Simulation summary

At the ωB97X-D3(BJ) level, the gas-phase protolysis Cu(hfac)(vtms) + CH3OH → Cu(CH3O)(vtms) + Hhfac (Hhfac: hexafluoroacetylacetone (enol), hfac: hexafluoroacetylacetonate, vtms: vinyltrimethylsilane, SiC5H12) shows an interatomic distance R(Cu-O) of the newly created bond in the first product of 1.79 Å, a BO_Mayer(Cu–O) of the new bond in product 1 of 0.87, a Cu Hirshfeld charge (first product) of 0.42 e, a d(H–O) of the new bond in the second product of 0.99 Å and a H-O Mayer BO (bond formed, product 2) of 0.88.